Crystal  Space group  System  Method  Remark  Result
CsYPo2  R-3m  -  r2SCAN+rVV10  -  volume 41 Å³ per atom
CdSc2O4  Fd-3m, #227  -  HSE  -  theoretical least direct gap 4.49 eV
AcPt3Zn2  P6/mmm, #191  -  GGA-PBE  -  net moment 0.0 μB per atom
Sm3Y2Pd2Sb  Fmm2  interstitial H  r²SCAN  4f moments left out  binding energy of one added H atom 1.09 eV; volume that one added H atom takes up 1.6 Å³; change of the cell's net moment with one H atom added 0.00 μB